formula; symmetry; system; functional; remark; result; observed
SrBi2S4; Cmcm; As substituting for S (next to 4 Bi), 4.17% As; OFR2; doubtful; calculated widest gap near the Fermi level 0.406 eV; -
zinc-blende BeS; -; bismuth substituting for beryllium, 1 in 16; HSE06; -; "calculated widest gap near the Fermi level 2.383 eV; calculated gap between filled and empty levels 0.000 eV"; undoped BeS (F-43m): band gap = 5.5 eV
HgCdMg₂Te₄; I4̄, #82; -; sX-LDA; -; "calculated widest gap near the Fermi level 1.525 eV; calculated gap between filled and empty levels 1.525 eV"; -
SnY₂Te₄; P1̄, #2; lead substituting for tin, 1 in 5; r²SCAN; -; "calculated widest gap near the Fermi level 0.751 eV; calculated gap between filled and empty levels 0.751 eV"; -
Mn₂CdBr₆; -; 2D slab; HISS; -; "calculated widest gap near the Fermi level 4.949 eV; calculated gap between filled and empty levels 4.949 eV; largest spin moment on one atom 4.710 μB"; -
low quartz (SiO₂); -; gold substituting for silicon, 16.7% Au; HSEsol; -; "calculated widest gap near the Fermi level 2.574 eV; calculated gap between filled and empty levels 1.259 eV; net spin moment of the cell 1 μB; largest spin moment on one atom 0.291 μB"; undoped SiO2 (quartz, P3121): band gap = 9.0 eV (approximate)
Hf₂BiNaO₆; C2/m, #12; -; HISS; -; "calculated widest gap near the Fermi level 4.807 eV; calculated gap between filled and empty levels 4.807 eV"; -
Ba₄SeTe₃; Cmmm, #65; phosphorus substituting for selenium, 1 in 4; DSH; doubtful; "calculated widest gap near the Fermi level 1.657 eV; calculated gap between filled and empty levels 1.657 eV"; -